With HSE06 hybrid DFT, we obtain for a neutral Al-site vacancy (V_Al) (site 3 of 4) in In4Al4PAs7 (R3m) (48-atom cell, μ_i = μ_i(pure element)) (remark: doubtful: it includes the strain energy of another functional's geometry) a formation energy of 3.9 eV.
Calculations on a Sr dopant on a K site (Sr_K) (site 2 of 2) in K2Li4AsSb (Pmm2) (sublattice concentration 1/8) with HSE06 hybrid DFT yield a theoretical gap between filled and empty levels of 0.000 eV.
With PET-MAD-S 1.6 (machine-learned potential), we obtain for NbW4Mo5 (P4/mmm) a volume of 16 Å³ per atom.
Calculations on a Li dopant on a Cu site (Li_Cu) in La2Ni3CuAs4 (P-4m2) (sublattice concentration 1/4) with DFT (PBEsol) yield a substitution energy of -0.7 eV.
Calculations on Zn3SeTe2 (Cc) with PET-OMat-S (machine-learned potential) yield a lowest optical phonon at the zone centre (negative if imaginary) of 39.91 cm⁻¹.
With TPSS, we obtain for Os2SiGe (P21) a volume of 14 Å³ per atom.
With DFT (PBEsol), we obtain for Y substituting for La (11-fold site) in La2CoGe2 (C2/m) (1 in 12) a density of states within about 0.4 eV of the Fermi level of 0.818 states/eV per atom.
Calculations on a (10-10) slab of Y3CBi (P63/mmc) (5.8 Å thick film) with HSEsol (remark: doubtful: it includes the strain energy of another functional's geometry) yield a surface energy of 0.6 J/m².